Computed values

Calculations on cubic LiRhPdIn (F-43m) with r²SCAN yield a reflectance (450 nm) of 53 %, a reflectance (550 nm) of 59 %, a reflectance (633 nm) of 60 % and a reflectance (650 nm) of 60 %.